Calculated properties

| crystal | space group | system | method | mh* (harmonic average over directions) [m0] |
|---|---|---|---|---|
| AlGa6Sb7 | #44 | under 3 GPa | r²SCAN | 0.108 |
| Cd6S5Se | #156 | - | PW91 | 0.398 |